According to r²SCAN, orthorhombic ZrPt₅ (Cmmm) has a formation energy per atom of -0.76 eV atom⁻¹. Experimentally, GeP (C2/m) has a formation enthalpy of -21 kJ/mol (298.15 K). At the r2SCAN+rVV10 level, rhombohedral GeP (R3m) shows a formation energy per atom of -0.01 eV atom⁻¹.